DFT results

Li2Na2P2S6 in C2/m, No. 12; r²SCAN; hull distance: 18 meV atom⁻¹; cohesive energy: 3.48 eV/atom; mass density: 2.05 g/cc
TlBeGaCl4 in P21/m; r²SCAN+rVV10; n-type DOS effective mass: 0.98 m_0; conduction-band effective DOS at 300 K: 2.4e+19 cm⁻³; spacing of the two lowest CBs: 0.15 eV; hole effective mass: 1.3 m_0; mh* (DOS): 2.0 m_0; effective valence band density of states (300 K): 7.1e+19 cm⁻³
Cs3GeF7 in P4/mbm, No. 127; r²SCAN with spin–orbit coupling; spin splitting ΔEVB: 0.00 meV; VB spin-splitting coefficient α: 0.00 eV Å; SOC-induced conduction-band spin splitting: 0.00 meV; conduction-band spin-splitting coefficient α: 0.00 eV Å
Pd2CoTe2 in Ibam, No. 72; r²SCAN; stiffness matrix element C11: 147 GPa; stiffness matrix element C12: 51.8 GPa; stiffness matrix element C13: 78.7 GPa; stiffness matrix element C22: 149 GPa; stiffness matrix element C23: 82.9 GPa; stiffness matrix element C33: 186 GPa
In3Lu in Pm-3m, No. 221; r²SCAN; average Bader charge of Lu: 1.41 e; average Bader charge of In: -0.47 e
ZrSc3K3S8 in R-3m, No. 166; r²SCAN; mean Bader atomic volume of potassium: 21.1 Å³; mean Bader atomic volume of scandium: 10.2 Å³; mean Bader atomic volume of zirconium: 12.4 Å³; mean Bader atomic volume of sulfur: 31.4 Å³
SnRu2Si in P4/mmm, No. 123; r²SCAN; principal EFG component Vzz at the Si site: -0.63 ×10²¹ V/m²; EFG asymmetry parameter η at the Si site: 0.00
indium sesquioxide in Pbca, No. 61; r²SCAN; indium 5s occupation number per atom: 0.5; occupied In 5s band centre relative to the VBM: -4.36 eV; indium 5p occupation number per atom: 0.7; occupied In 5p band centre relative to the VBM: -2.66 eV; oxygen 2p occupation number per atom: 4.9; occupied O 2p band centre relative to the VBM: -1.74 eV